Compound & Functional & Remark & Thermochemical threshold E$_{th}$(0 K) [eV] \\
\hline
gas-phase dissociative electron attachment e⁻ + GeCl2(OtBu) → GeCl(OtBu) + Cl⁻ & r2SCAN-D4//ωB97X-D3(BJ) & not checked against measurements & -1.46 \\